DFT results

We ran r2SCAN+rVV10 on CsRb2K3Cl6 (C2/m) and found that its m_e* is 0.44 m_0.
When chalcopyrite MgSiAs2 is calculated with r2SCAN meta-GGA, the m_e* is 0.36 m_0.
When K3Ta2AsS11 (Cc) is calculated with r2SCAN meta-GGA, the m_e* is 2.10 m_0.
We ran r2SCAN meta-GGA on YVN2 (P6_3/mmc) and found that its m_e* is 1.80 m_0.
We ran r2SCAN meta-GGA on BaPd(PO4)2 (R-3) and found that its m_e* is 7.70 m_0.
When CsMnPuS3 (Cmcm) is calculated with r2SCAN+rVV10, the m_e* is 1.20 m_0.
When C22H12Cl2 (P2_1/c) is calculated with r2SCAN+rVV10, the m_e* is 2.40 m_0.
When SrAs2O6 (C2/c) is calculated with r2SCAN meta-GGA, the m_e* is 0.49 m_0.